DFT results

formula & space group & case & functional & remark & segregation energy per Sn atom from the bulk to the relaxed fracture surface (negative for an embrittler) [eV] & relaxed (W_sep − W_sep,pure)/W_sep,pure [%] & relaxed cleavage energy (sum over both faces) [J/m²] \\
\hline
Si & Fd-3m, no. 227 & cleavage along a (111) plane doped with Sn at Si sites, 1.95 Sn per nm² or 1 per 4 primitive cells of the plane, neutral cell, cut between atomic planes 2.36 Å apart & DFT-r2SCAN & not checked against measurements; may depend on the slab's thickness; less certain, as the guest may lift the face's reconstruction & -0.78 & -8.0 & 2.79 \\